Simulation summary

With transition-state theory on optB88-vdW//r²SCAN+rVV10, we obtain for the reaction Ru(PhEt)(Et-chd) → Ru(PhEt)* + Et-chd* (Ru(PhEt)(Et-chd) = (1-ethyl-1,4-cyclohexadiene)(ethylbenzene)ruthenium) at a full inhibitor layer of butanethiol (bound by BuSH → C4H9S* + ½ H2; 5.6 per nm²) on pristine TiN(100) (1.78 nm² cell, gas at 10 Pa) (remark: not checked against measurements; from a constrained structure, not a true saddle; its electronic state is in doubt; the final products' energy is unknown; the inhibitors move aside, over an unknown barrier; the reference layer relaxed to a lower form; with estimated vibrations) a log10 of the net turnover frequency in s⁻¹ at 150 °C, neglecting competing reactions of -95.7, a log10 of the net turnover frequency in s⁻¹ at 250 °C, neglecting competing reactions of -77.6 and a log10 of the net turnover frequency in s⁻¹ at 350 °C, neglecting competing reactions of -65.4.
With transition-state theory on r²SCAN+rVV10, we obtain for the reaction O-[C4H12NSi]* + MoCl5 → O-MoCl4* + [C4H12NSi]Cl at a full inhibitor layer of bis(dimethylamino)dimethylsilane (bound by SiMe2(NMe2)2 + H* → SiC4H12N* + C2H7N; 1.9 per nm²) on disordered RuO2 layer on Ru(0001), with 3.8 OH per nm² (a model of ruthenium's native oxide) (1.57 nm² cell, gas at 10 Pa) (remark: not checked against measurements; a structure isn't fully relaxed; an upper limit; from a constrained structure, not a true saddle; its electronic state is in doubt; one patch of a glass that a learned potential made; the adsorbed precursor is ionized, so this holds only at about one per cell; the final products' energy is unknown; the true top may be higher; with estimated vibrations) a log10 of the net turnover frequency in s⁻¹ at 250 °C, neglecting competing reactions of -16.8, a log10 of the net turnover frequency in s⁻¹ at 400 °C, neglecting competing reactions of -13.5 and a log10 of the net turnover frequency in s⁻¹ at 550 °C, neglecting competing reactions of -11.4.
With transition-state theory on HSE06-D3(BJ)//r²SCAN+rVV10, we obtain for the reaction [C4H9S]* + HfI4 → I* + [C4H9S]HfI3 at a full inhibitor layer of butanethiol (bound by BuSH + OH* → C4H9S* + H2O; 3.3 per nm²), less one molecule per cell, on amorphous HfO₂ surface bearing 6.7 OH groups per nm² (1.19 nm² cell, gas at 10 Pa) (remark: not checked against measurements; from a constrained structure, not a true saddle; in the adsorbed product the ligand only bridges to the surface; one patch of a glass that a learned potential made; with estimated vibrations) a log10 of the net turnover frequency in s⁻¹ at 150 °C, neglecting competing reactions of -0.5, a log10 of the net turnover frequency in s⁻¹ at 250 °C, neglecting competing reactions of -0.4 and a log10 of the net turnover frequency in s⁻¹ at 350 °C, neglecting competing reactions of 2.3.
With transition-state theory on rev-vdW-DF2//r²SCAN+rVV10, we obtain for the reaction O-H* + Hf(MeCp)2Me2 → O-Hf(MeCp)2Me* + CH4 (Hf(MeCp)2Me2 = dimethylbis(methylcyclopentadienyl)hafnium) on amorphous TiO₂ surface bearing 4.1 OH groups per nm² (1.46 nm² cell, gas at 10 Pa) (remark: this method missed its lab check on sticking probabilities; one patch of a glass that a learned potential made) a log10 of the net turnover frequency in s⁻¹ at 150 °C, neglecting competing reactions of 4.1, a log10 of the net turnover frequency in s⁻¹ at 250 °C, neglecting competing reactions of 4.0, a log10 of the net turnover frequency in s⁻¹ at 350 °C, neglecting competing reactions of 3.4 and a log10 of the net turnover frequency in s⁻¹ at 450 °C, neglecting competing reactions of 2.7.
Calculations on the reaction Mo(C6H6)* + H2 → MoH(C6H6)* + H* (with that H on an atom that held the fragment) on amorphous Al₂O₃ surface with 7.2 OH groups per nm² after chemisorption of Mo(C₆H₆)₂ as Mo(C₆H₆)* with elimination of C₆H₆ (1.11 nm² cell, gas at 10 Pa) with transition-state theory on HSE06-D3(BJ)//r²SCAN+rVV10 (remark: not checked against measurements; a lower path may exist; one patch of a glass that a learned potential made; the precursor's own reaction is doubtful; the product can fall back, so it assumes a further step that takes 1 s; the saddle may be that of another motion; the slab has a lower form; with estimated vibrations) yield a log10 of the net turnover frequency in s⁻¹ at 150 °C, neglecting competing reactions of -20.1, a log10 of the net turnover frequency in s⁻¹ at 250 °C, neglecting competing reactions of -18.4, a log10 of the net turnover frequency in s⁻¹ at 350 °C, neglecting competing reactions of -17.2 and a log10 of the net turnover frequency in s⁻¹ at 450 °C, neglecting competing reactions of -16.4.
With transition-state theory on r²SCAN+rVV10, we obtain for the reaction Ru(tmm)(CO)3 → Ru(tmm)(CO)2* + CO* (Ru(tmm)(CO)3 = tricarbonyl(trimethylenemethane)ruthenium) at a full inhibitor layer of 1-octanethiol (bound by OctSH → C8H17S* + ½ H2; 6.1 per nm²) on Cu (111), bare (1.48 nm² cell, gas at 10 Pa) (remark: not checked against measurements; a surface atom is drawn up, over an unknown barrier; an inhibitor lifts off the surface, over an unknown barrier; from a constrained structure, not a true saddle; includes a rearrangement of the surface; the final products' energy is unknown; the inhibitors move aside, over an unknown barrier; with estimated vibrations) a log10 of the net turnover frequency in s⁻¹ at 150 °C, neglecting competing reactions of -64.2, a log10 of the net turnover frequency in s⁻¹ at 250 °C, neglecting competing reactions of -52.0 and a log10 of the net turnover frequency in s⁻¹ at 350 °C, neglecting competing reactions of -43.8.
Calculations on the reaction O-H* + HfCl4 → O-HfCl3* + HCl at a full inhibitor layer of aniline (bound by aniline → C6H6N* + H*; 1.4 per nm²) on amorphous SiO₂ dried to 1.4 free OH per nm², with strained Si atoms exposed (1.45 nm² cell, gas at 10 Pa) with transition-state theory on ωB97M-V//r²SCAN+rVV10 (remark: not checked against measurements; one patch of a glass that a learned potential made; the slab has a lower form; with estimated vibrations) yield a log10 of the net turnover frequency in s⁻¹ at 150 °C, neglecting competing reactions of 4.0, a log10 of the net turnover frequency in s⁻¹ at 250 °C, neglecting competing reactions of 4.1 and a log10 of the net turnover frequency in s⁻¹ at 350 °C, neglecting competing reactions of 3.9.
Calculations on the reaction Si-H* + Hacac → Si-acac* + H2 (Hacac = acetylacetone (enol)) on H-capped silicon (100)-(2×1) surface, one H on each atom of the dimers (1.18 nm² cell, gas at 10 Pa) with transition-state theory on r²SCAN+rVV10 (remark: this method missed its lab check on sticking probabilities; a higher saddle may lie on the way) yield a log10 of the net turnover frequency in s⁻¹ at 150 °C, neglecting competing reactions of -11.0, a log10 of the net turnover frequency in s⁻¹ at 250 °C, neglecting competing reactions of -9.0, a log10 of the net turnover frequency in s⁻¹ at 350 °C, neglecting competing reactions of -7.6 and a log10 of the net turnover frequency in s⁻¹ at 450 °C, neglecting competing reactions of -6.6.
Calculations on the reaction O-H* + HfCl4 → O-HfCl3* + HCl at a full inhibitor layer of acetylacetone (enol) (bound by Hacac + OH* → C5H7O2* + H2O; 3.0 per nm²) on hydroxylated (1̄11) surface of monoclinic ZrO₂, with 4.5 bridging OH groups per nm² (1.33 nm² cell, gas at 10 Pa) with transition-state theory on HSE06-D3(BJ)//r²SCAN+rVV10 (remark: not checked against measurements; from a constrained structure, not a true saddle; with estimated vibrations) yield a log10 of the net turnover frequency in s⁻¹ at 150 °C, neglecting competing reactions of 0.2, a log10 of the net turnover frequency in s⁻¹ at 250 °C, neglecting competing reactions of 0.0 and a log10 of the net turnover frequency in s⁻¹ at 350 °C, neglecting competing reactions of 0.0.
With transition-state theory on rev-vdW-DF2//r²SCAN+rVV10, we obtain for the reaction O-H* + HfCp2Cl2 → O-Hf(C5H5)Cl2* + CpH (HfCp2Cl2 = dichlorobis(cyclopentadienyl)hafnium) on a-MoO₃ surface (4.1 OH nm⁻²) representing the native oxide of molybdenum (1.46 nm² cell, gas at 10 Pa) (remark: this method missed its lab check on sticking probabilities; an upper limit; from a constrained structure, not a true saddle; includes a surface proton's move; one patch of a glass that a learned potential made; with estimated vibrations) a log10 of the net turnover frequency in s⁻¹ at 150 °C, neglecting competing reactions of -4.3, a log10 of the net turnover frequency in s⁻¹ at 250 °C, neglecting competing reactions of -3.7, a log10 of the net turnover frequency in s⁻¹ at 350 °C, neglecting competing reactions of -3.4 and a log10 of the net turnover frequency in s⁻¹ at 450 °C, neglecting competing reactions of -3.1.
Calculations on the reaction Mo(cht)(CO)3 → Mo(cht)(CO)2* + CO* (Mo(cht)(CO)3 = tricarbonyl(cycloheptatriene)molybdenum) at a full inhibitor layer of aniline (bound by aniline → C6H6N* + ½ H2; 2.6 per nm²) on Mo (110), bare (1.54 nm² cell, gas at 10 Pa) with transition-state theory on r²SCAN+rVV10 (remark: not checked against measurements; a higher saddle may lie on the way; from a constrained structure, not a true saddle; with estimated vibrations) yield a log10 of the net turnover frequency in s⁻¹ at 150 °C, neglecting competing reactions of -17.3, a log10 of the net turnover frequency in s⁻¹ at 250 °C, neglecting competing reactions of -14.9 and a log10 of the net turnover frequency in s⁻¹ at 350 °C, neglecting competing reactions of -13.4.
Calculations on the reaction [C6H5N]H* + Hf(NMe2)4 → [C6H5N]Hf(NMe2)3* + HNMe2 (Hf(NMe2)4 = tetrakis(dimethylamido)hafnium) at a full inhibitor layer of aniline (bound by aniline + OH* → C6H6N* + H2O; 3.9 per nm²), less one molecule per cell, on amorphous Ta₂O₅ surface bearing 4.7 OH groups per nm² (1.27 nm² cell, gas at 10 Pa) with transition-state theory on r²SCAN+rVV10 (remark: not checked against measurements; from a constrained structure, not a true saddle; one patch of a glass that a learned potential made; the slab has a lower form; the true top may be higher; with estimated vibrations) yield a log10 of the net turnover frequency in s⁻¹ at 150 °C, neglecting competing reactions of -8.0, a log10 of the net turnover frequency in s⁻¹ at 250 °C, neglecting competing reactions of -7.8 and a log10 of the net turnover frequency in s⁻¹ at 350 °C, neglecting competing reactions of -7.6.
With transition-state theory on HSE06-D3(BJ)//r²SCAN+rVV10, we obtain for the reaction N-H* + APTES → N-Si(OEt)2(C3H8N)* + EtOH (APTES = (3-aminopropyl)triethoxysilane) on a-Si₃N₄ with 4.3 NH₂/nm² and 4.3 NH/nm² (1.16 nm² cell, gas at 10 Pa) (remark: r2SCAN+rVV10 missed its lab check on sticking probabilities; a higher saddle may lie on the way; crowded by its periodic images; its edge-sharing tetrahedra may be unusually reactive; one patch of a glass that a learned potential made; the slab has a lower form; with estimated vibrations) a log10 of the net turnover frequency in s⁻¹ at 150 °C, neglecting competing reactions of -4.8, a log10 of the net turnover frequency in s⁻¹ at 250 °C, neglecting competing reactions of -4.6, a log10 of the net turnover frequency in s⁻¹ at 350 °C, neglecting competing reactions of -4.6 and a log10 of the net turnover frequency in s⁻¹ at 450 °C, neglecting competing reactions of -4.6.
Calculations on the reaction Hf(OiPr)4 → Hf(OiPr)3* + OiPr* (Hf(OiPr)4 = tetraisopropoxohafnium) on bare Ru(0001) (1.57 nm² cell, gas at 10 Pa) with transition-state theory on optB88-vdW//r²SCAN+rVV10 (remark: r2SCAN+rVV10 missed its lab check on sticking probabilities; the product can fall back, so it assumes a further step that takes 1 s; the saddle may be that of another motion) yield a log10 of the net turnover frequency in s⁻¹ at 150 °C, neglecting competing reactions of 0.1, a log10 of the net turnover frequency in s⁻¹ at 250 °C, neglecting competing reactions of 0.4, a log10 of the net turnover frequency in s⁻¹ at 350 °C, neglecting competing reactions of 0.5 and a log10 of the net turnover frequency in s⁻¹ at 450 °C, neglecting competing reactions of 0.6.
Calculations on the reaction Hf(NEtMe)4 → C12H31HfN4* + H* (by C-H scission; Hf(NEtMe)4 = tetrakis(ethylmethylamido)hafnium) at a full inhibitor layer of 3-hexyne (bound by hexyne → C6H9* + ½ H2; 3.4 per nm²) on W (110), bare (1.48 nm² cell, gas at 10 Pa) with transition-state theory on rev-vdW-DF2//r²SCAN+rVV10 (remark: not checked against measurements; assumes that the H is carried off; with estimated vibrations) yield a log10 of the net turnover frequency in s⁻¹ at 150 °C, neglecting competing reactions of -23.1, a log10 of the net turnover frequency in s⁻¹ at 250 °C, neglecting competing reactions of -20.1 and a log10 of the net turnover frequency in s⁻¹ at 350 °C, neglecting competing reactions of -18.0.
Calculations on the reaction [C4H7O]* + Ru(tmm)(CO)3 → [C4H7O]Ru(tmm)(CO)2* + CO (Ru(tmm)(CO)3 = tricarbonyl(trimethylenemethane)ruthenium) at a full inhibitor layer of butanal (bound by butanal → C4H7O* + H*; 3.8 per nm²), less one molecule per cell, on clean C54-TiSi₂(001) surface (1.57 nm² cell, gas at 10 Pa) with transition-state theory on r²SCAN+rVV10 (remark: not checked against measurements; a spectator ligand has slipped on or left its metal; the slab has a lower form; with estimated vibrations) yield a log10 of the net turnover frequency in s⁻¹ at 150 °C, neglecting competing reactions of -15.0, a log10 of the net turnover frequency in s⁻¹ at 250 °C, neglecting competing reactions of -12.2 and a log10 of the net turnover frequency in s⁻¹ at 350 °C, neglecting competing reactions of -10.4.
With transition-state theory on rev-vdW-DF2//r²SCAN+rVV10, we obtain for the reaction Si2H6 → SiH2(SiH3)* + H* on p(2×2) asymmetric-dimer structure of clean Si₀.₅Ge₀.₅(100) (1.22 nm² cell, gas at 10 Pa) (remark: this method missed its lab check on sticking probabilities; a lower path may exist; one random arrangement of the alloy; the product can fall back, so it assumes a further step that takes 1 s) a log10 of the net turnover frequency in s⁻¹ at 150 °C, neglecting competing reactions of 2.7, a log10 of the net turnover frequency in s⁻¹ at 250 °C, neglecting competing reactions of 1.8, a log10 of the net turnover frequency in s⁻¹ at 350 °C, neglecting competing reactions of -0.2 and a log10 of the net turnover frequency in s⁻¹ at 450 °C, neglecting competing reactions of -1.9.
With transition-state theory on optB88-vdW//r²SCAN+rVV10, we obtain for the reaction Hf(NMe2)4 → C8H23HfN4* + H* (by C-H scission; Hf(NMe2)4 = tetrakis(dimethylamido)hafnium) at a full inhibitor layer of ethanol (bound by EtOH → C2H5O* + ½ H2; 4.2 per nm²), less one molecule per cell, on Pt (111), bare (1.67 nm² cell, gas at 10 Pa) (remark: not checked against measurements; assumes that the H is carried off; from a constrained structure, not a true saddle; with estimated vibrations) a log10 of the net turnover frequency in s⁻¹ at 150 °C, neglecting competing reactions of 4.1, a log10 of the net turnover frequency in s⁻¹ at 250 °C, neglecting competing reactions of 4.1 and a log10 of the net turnover frequency in s⁻¹ at 350 °C, neglecting competing reactions of 4.0.
Calculations on the reaction [C4H12NSi]H* + Ru(EtCp)2 → [C4H12NSi]Ru(EtCp)* + EtCpH (Ru(EtCp)2 = bis(ethylcyclopentadienyl)ruthenium) at a full inhibitor layer of bis(dimethylamino)dimethylsilane (bound by SiMe2(NMe2)2 + 2 H* → SiC4H13N* + C2H7N; 2.0 per nm²), less one molecule per cell, on amorphous WO₃ with 4.1 OH/nm² (model of the native oxide on W) (1.46 nm² cell, gas at 10 Pa) with transition-state theory on r²SCAN+rVV10 (remark: not checked against measurements; a structure isn't fully relaxed; one patch of a glass that a learned potential made; with estimated vibrations) yield a log10 of the net turnover frequency in s⁻¹ at 150 °C, neglecting competing reactions of -29.7, a log10 of the net turnover frequency in s⁻¹ at 250 °C, neglecting competing reactions of -24.3 and a log10 of the net turnover frequency in s⁻¹ at 350 °C, neglecting competing reactions of -20.5.
With transition-state theory on optB88-vdW//r²SCAN+rVV10, we obtain for the reaction Hacac → C5H7O2* + H* (by C-H scission; Hacac = acetylacetone (enol)) on Co (0001), bare (0.84 nm² cell, gas at 10 Pa) (remark: r2SCAN+rVV10 missed its lab check on sticking probabilities; assumes that the H is carried off) a log10 of the net turnover frequency in s⁻¹ at 150 °C, neglecting competing reactions of 4.4, a log10 of the net turnover frequency in s⁻¹ at 250 °C, neglecting competing reactions of 4.0, a log10 of the net turnover frequency in s⁻¹ at 350 °C, neglecting competing reactions of 3.2 and a log10 of the net turnover frequency in s⁻¹ at 450 °C, neglecting competing reactions of 2.5.
With transition-state theory on optB88-vdW//r²SCAN+rVV10, we obtain for the reaction [C4H9S]* + MoCl5 → Cl* + [C4H9S]MoCl4 at a full inhibitor layer of butanethiol (bound by BuSH + OH* → C4H9S* + H2O; 5.6 per nm²), less one molecule per cell, on Cu2O(100) with 5.6 bridging OH per nm² (a model of copper's native oxide) (1.43 nm² cell, gas at 10 Pa) (remark: not checked against measurements; from a constrained structure, not a true saddle; the products lie above the transition state; with estimated vibrations) a log10 of the net turnover frequency in s⁻¹ at 250 °C, neglecting competing reactions of -3.1, a log10 of the net turnover frequency in s⁻¹ at 400 °C, neglecting competing reactions of -2.6 and a log10 of the net turnover frequency in s⁻¹ at 550 °C, neglecting competing reactions of -2.3.
With transition-state theory on rev-vdW-DF2//r²SCAN+rVV10, we obtain for the reaction HfCl4 → HfCl3* + Cl* on amorphous InGaZnO₄ surface bearing 6.9 OH groups per nm² (1.16 nm² cell, gas at 10 Pa) (remark: this method missed its lab check on sticking probabilities; a lower path may exist; an unconfirmed saddle; includes a rearrangement of the surface; one patch of a glass that a learned potential made; other bonds change too; the adsorbed molecule has a nearly broken bond; the product can fall back, so it assumes a further step that takes 1 s; the slab has a lower form; with estimated vibrations) a log10 of the net turnover frequency in s⁻¹ at 150 °C, neglecting competing reactions of -2.1, a log10 of the net turnover frequency in s⁻¹ at 250 °C, neglecting competing reactions of 0.0, a log10 of the net turnover frequency in s⁻¹ at 350 °C, neglecting competing reactions of 0.2 and a log10 of the net turnover frequency in s⁻¹ at 450 °C, neglecting competing reactions of 0.3.